Computed values

PET-MAD-S 1.6 (machine-learned potential) predicts that Al2GaSb3 (space group I-4m2) has a volume per atom of 29.3 A^3/atom.

GFN1-xTB (tight binding) predicts that AlGa3PAs3 (space group Cm) (biaxially strained by +1.6% in the (010) plane) has a strain energy Es of 4.021 meV/atom and a direction-averaged in-plane stress σip (positive for tension) of 1.774 GPa.

BLYP gives HfTi2CN2 (space group C2/c) (remark: doubtful: it includes the strain energy of another functional's geometry) a ΔEf of -1.43 eV atom⁻¹.

r2SCAN+rVV10 predicts that Pb4S2SeTe (space group Pm) (+0.75% biaxial strain in the (100) plane) has an electron effective mass of 0.30 mₑ.

MACE-MPA-0 (machine-learned potential) gives CrLaKO4 (space group I4mm) a volume per atom of 13.5 A^3/atom.

HSE06 hybrid DFT predicts that TiCoLi2O4 (space group P1) (P1 ordered phase) (remark: not the ground state) has a net magnetic moment μ of 0.38 μB per atom.

r2SCAN meta-GGA predicts that Ag3Sb (space group Pmm2) has an electronic density of states near the Fermi level (within about 0.2 eV) of 0.283 states/eV per atom and an average Fermi velocity of 9.384 10⁵ m/s.

r2SCAN meta-GGA gives Sn4Cu4AgAu3 (space group Amm2) an electronic density of states near the Fermi level (within about 0.4 eV) of 0.298 states/eV per atom.

SevenNet-l3i5 (machine-learned potential) predicts that Hf2Zr2TiN5 (space group R-3m) (-0.5% biaxial strain in the (0001) plane) has a volume per atom of 11.5 A^3/atom.

vdW-DF gives HgSiO3 (space group C2/m) (remark: doubtful: it includes the strain energy of another functional's geometry) a ΔEf of -1.62 eV atom⁻¹.

LAK gives NiCoRu2Si8 (space group P2/m) (remark: doubtful: it includes the strain energy of another functional's geometry) a ΔEf of -0.18 eV atom⁻¹.

DFT (PBEsol) gives CaSO4 (space group Pmn21) a direction-averaged hole mass mh (harmonic mean) of 3.558 mₑ.

DFT-LDA predicts that MgSn5O6 (space group P4mm) (biaxially strained by +0.75% in the (001) plane) has a volume per atom of 16.8 A^3/atom.

r2SCAN meta-GGA gives γ-Ge3N4 (space group Fd-3m) a calculated density of 6.542 g/cm³, a nearest-neighbor distance averaged over all atoms of 1.923 Å, a lattice constant a of 8.224 Å and a first-shell ⟨d⟩ at the Ge site of 1.968 Å. As measured, it has a density of 6.57 g/cm³ (γ, spinel) and a = 8.213 Å (γ, spinel).

Tersoff (force field) gives 6H-SiC (space group P63mc) (biaxially strained by +0.5% in the (0001) plane) a strain energy Es of 0.900 meV/atom and a direction-averaged in-plane stress σip (positive for tension) of 2.931 GPa.

revTPSS gives NbMoN2 (space group P4/mmm) an electronic density of states near the Fermi level (within about 0.2 eV) of 0.608 states/eV per atom and an average Fermi velocity of 5.361 10⁵ m/s.

PBE+U gives GaFeTl2F7 (space group Imma) a lattice constant a of 7.767 Å, a cell length b of 11.17 Å and a length of lattice vector c of 8.368 Å.

DFT (PBEsol) gives In2BN3 (space group Cmc21) a volume per atom of 11.3 A^3/atom.

SevenNet-0+D3(BJ) (machine-learned potential) gives CuAu-I GaAlAs2 (biaxially strained by -1.5% in the (110) plane) a strain energy Es of 2.959 meV/atom and a direction-averaged in-plane stress σip (positive for tension) of -1.392 GPa.

PET-OMat-S (machine-learned potential) predicts that AlGaAsSb (space group Pmm2) (remark: without LO-TO splitting) has an ω_max(Γ) of 330 cm-1.

PET-OMAD-S (machine-learned potential) predicts that Pt6GeSi2 (space group P-6) has an incompressibility of 217 GPa.

MACE-MPA-0 (machine-learned potential) predicts that AlInSb2 (space group R3m) (biaxially strained by +1.5% in the (0001) plane) has a lowest ω_opt(Γ) (< 0 if imaginary) of 40.96 cm-1.

DFT (PBEsol) predicts that CdNi2O4 (space group Fd-3m) has a largest atomic spin magnetic moment of 0.725 μ_B.

PBE+U predicts that VTi2HfO8 (space group Cm) has an electron effective mass of 2.54 mₑ.